Computed values

| Formula | Space group | Functional | Computed energy gap [eV] |
|---|---|---|---|
| NaLiB4O7 | Fdd2 | r2SCAN meta-GGA | 6.7 |
| tetragonal Be5Te3Se2 | I-4m2 | HSE06 hybrid DFT | 2.7 |
| monoclinic Lu2VO5 | P21/m | r2SCAN+U | 1.8 |
| tetragonal Ge (germanium) | I-42d | HSE06 hybrid DFT | 0.6 |
| rhombohedral KGa3Te8Cl12 | R32 | DD-r2SCANH with spin-orbit coupling | 2.6 |
| triclinic Ga3Al5O12 | P-1 | r2SCANh | 6.2 |
| orthorhombic KFe2Se3 | Cmcm | r2SCAN+rVV10 | 1.1 |
| Ag2NiCl6 | C2/m | r2SCAN+U | 0.3 |
| tetragonal Al2GeS | I-42d | HSEsol | 1.7 |
| rhombohedral Cs2NaMo3O9F3 | R3 | HSE06 hybrid DFT | 4.3 |
| tetragonal BaRu6O12 | I4/m | r2SCAN meta-GGA | 0.0 |
| Al3C2N | Cm | r2SCAN meta-GGA | 1.0 |
| monoclinic Na6Ag6ClF23 | Cm | r2SCAN meta-GGA | 1.1 |
| monoclinic Ru2WO6 | P21/c | r2SCAN+U | 1.0 |
| trigonal GaAlN2 | P3m1 | r2SCAN meta-GGA | 3.4 |
| V8O9 | R-3c | r2SCAN+U | 0.8 |
| orthorhombic BiAlO3 | Pcca | G0W0 with spin-orbit coupling | 3.9 |
| tetragonal cesium azide | - | HSE06 hybrid DFT | 5.5 |
| monoclinic Nb2SeS2 | P21/c | optB88-vdW | 0.0 |
| GeSiSe4 | P-42m | r2SCAN+rVV10 | 0.1 |
| P3NO9 | Cc | evGW0 | 6.3 |
| rhombohedral BiBO3 (bismuth orthoborate) | R-3c | HSE06 hybrid DFT | 3.7 |
| monoclinic AlO(NO3) | P21 | r2SCAN meta-GGA | 3.9 |
| defect chalcopyrite HgAl2Se4 | I-4 | HSE06 hybrid DFT | 2.4 |